{"formula": "hydroxylated monoclinic HfO2(-111), with 2.3 terminal OH and 2.3 bridging OH per nm²", "case": "C atom (in C12H30N4W; bonded to 3 H and N; C-N 1.48 Å) of reacted W(NtBu)2(NMe2)2 (turned into C12H31N4OW (with OH from the slab, on Hf and O)), coverage 0.57 per nm²", "xc": "PBEsol ΔSCF on r²SCAN+rVV10 geometries", "remark": "not checked against measurements; other products may be lower", "core-level C 1s binding-energy shift (relative to C bonded to 3 H and N in gaseous W(NtBu)2(NMe2)2) [eV]": -1.27}